{"compound": "Ca2NF", "space_group": "Fd-3m", "system": "point defect Mn_{Ca}, in the growth environment that most promotes this defect", "method": "r2SCAN with HSE06 band edges", "defect formation energy with E_F halfway between the VBM and CBM [eV]": 0.57}
{"compound": "Ni2MnIrO8", "space_group": "Cmmm", "method": "DFT-r2SCAN", "spin-wave stiffness [meV Å²]": 891, "A_exch [pJ/m]": 4.1}
{"compound": "KHgBC3N3Cl", "space_group": "P21/c", "method": "DFT-r2SCAN", "electric field gradient (EFG) V_zz at mercury nuclei [×10²¹ V/m²]": -69.4, "Hg-site field-gradient asymmetry parameter": 0.04}
{"compound": "palladium indium antimonide Pd3In2Sb", "space_group": "Cmcm", "method": "DFT-r2SCAN", "daylight transmission at 10 nm thickness [%]": 31}
{"compound": "CaLaAg intermetallic", "space_group": "I4mm", "method": "DFT-r2SCAN", "computed energy band gap [eV]": 0.00}
{"compound": "Ba2Mg6RhZn", "space_group": "R-3m", "method": "DFT-r2SCAN", "per-atom electron population of the occupied Ba(5p) states": 6.0, "mean energy of the filled barium 5p states measured from the Fermi level [eV]": -14.29, "per-atom electron population of the occupied Rh(4d) states": 9.1, "mean energy of the filled rhodium 4d states measured from the Fermi level [eV]": -2.17, "per-atom electron population of the occupied Zn(3d) states": 10, "mean energy of the filled zinc 3d states measured from the Fermi level [eV]": -7.30}
{"compound": "magnesium mercury sulfide MgHgS2", "space_group": "P3m1", "method": "DFT-r2SCAN", "electric field gradient (EFG) V_zz at mercury nuclei [×10²¹ V/m²]": -1.65, "Hg-site field-gradient asymmetry parameter": 0.00}
{"compound": "fluorapatite (Ca5(PO4)3F)", "system": "at a temperature of 300 K", "method": "DFT-r2SCAN", "lattice component of thermal conductivity (κ_l) [W/(m·K)]": 1.6, "isotopically pure κ_ph [W/(m·K)]": 1.6, "lattice thermal conductivity κ_L for 100 nm grains [W/(m·K)]": 1.5, "lattice component of thermal diffusivity [mm²/s]": 0.68, "heat-capacity-weighted anharmonic linewidth (% of frequency)": 4.6, "measured": "thermal conductivity = 2.4 W/(m K) (hexagonal, single crystal)"}
{"compound": "calcium bismuth selenide CaBi2Se4", "space_group": "R-3m", "system": "free holes", "method": "HSE06 + SOC", "S at carrier concentration 1e+18 cm⁻³ and T = 900 K [μV K⁻¹]": 60, "S at carrier concentration 1e+21 cm⁻³ and T = 900 K [μV K⁻¹]": 90}
{"compound": "CaPtZn2Ge", "space_group": "Imm2", "method": "DFT-r2SCAN", "Ge-site field-gradient asymmetry parameter": 0.42}
{"compound": "LaTa3O9", "space_group": "C2/m", "system": "W on Ta's site, site 4i at 0.25 0 0.73", "method": "r2SCAN with HSE06 band edges", "remark": "further charges may be stable", "(0/+) defect level above the top of the valence band [eV]": 3.21, "(0/+) defect level below the bottom of the conduction band [eV]": 0.58}
{"compound": "calcium nickel iridium antimonide Ca2Ni3IrSb4", "space_group": "P-4m2", "method": "DFT-r2SCAN", "electric field gradient (EFG) V_zz at iridium nuclei [×10²¹ V/m²]": -8.03, "Ir-site field-gradient asymmetry parameter": 0.00}